Computed values

The band of the bend of OH bonded to Hf and Si (mixed with the Si-O stretch of OH bonded to Si; bend of OH bonded to Si; the higher in wavenumber of 2 such; 2 modes per cell) at the reacting site before the step Hf-O-H* + HfCl4 → Hf-O-HfCl3* + HCl (earlier: HfCl4 binds at O-H and loses Cl as HCl, then H2O replaces the grafted group's Cl with OH, releasing HCl (three times)) on α-cristobalite SiO₂(101) surface with 4.9 single silanol groups per nm² (1.6 nm² surface cell) was studied in r2SCAN+rVV10 (remark: such values missed their lab check in r2SCAN+rVV10), where its ν̃_harm of the band's lowest-wavenumber component equals 998 cm⁻¹, its harmonic wave number of the uppermost mode in the band equals 1016 cm⁻¹, its harmonic vibrational frequency for an electric field normal to the surface equals 998 cm⁻¹ and its harmonic wavenumber ν̃ probed by an in-plane electric field equals 1005 cm⁻¹.